Computed values

## Mn2PtGe (P4/mmm, no. 123), ε_[100] = -2.4%, uniaxial
hybrid DFT (HSE06) results
remark: without LO-TO splitting
top zone-centre optical mode: 243 cm-1

## SrGe2Br3Cl3 (Cm, no. 8)
hybrid DFT (HSE06) results
hole effective mass mh* harmonically averaged over directions: 1.208 m_0

## Ga7PSb6 (I-4m2, no. 119)
M06-2X results
computed E_gap: 2.99 eV

## Zn2Cd3S3Se2 (R3m, no. 160)
DFT (LDA) results
enthalpy of formation: -0.62 eV/atom

## YIn4P5 (I-4m2, no. 119)
DFT (r2SCAN) results
remark: doubtful: two programs disagree under PBEsol
enthalpy of formation: -0.53 eV/atom

## GaAl2As3 (I-4m2, no. 119), 3 GPa
evGW0@r²SCAN results
computed E_gap: 1.62 eV

## ZrTi5O6 (P-62m, no. 189)
hybrid DFT (HSE06) results
average DOS within approximately ±0.4 eV of the Fermi level: 0.072 states/eV per atom
highest zone-center phonon frequency of the computed cell: 604.7 cm-1
energy of mixing ΔE_mix (reference states: TiO and ZrO, both in space group P-62m): 28.84 meV atom⁻¹

## Hf3N2 (R3m, no. 160)
AM05 results
average DOS within approximately ±0.2 eV of the Fermi level: 0.613 states/eV per atom

## RbInBr6 (P1, no. 1)
hybrid DFT (HSE06) results
atomic volume: 44.9 Å³/atom

## BiSI (C2/m)
r²SCAN+D3(BJ) results
⟨d⟩ from the Bi site to its 3 NNs: 2.687 Å

## CsCl (P6_3/mmc, no. 194)
rMGGAC results
computed E_gap: 6.10 eV
observed: CsCl (Pm-3m): band gap = 8.3 eV

## GaSiTe (C2/m, no. 12)
r²SCAN+rVV10 results
lattice parameter a: 6.894 Å
b lattice parameter: 3.987 Å
c lattice constant: 11.84 Å
density ρ: 4.689 g/cc
mean nearest-neighbour distance: 2.472 Å
average distance from Si to its 4 nearest neighbors: 2.405 Å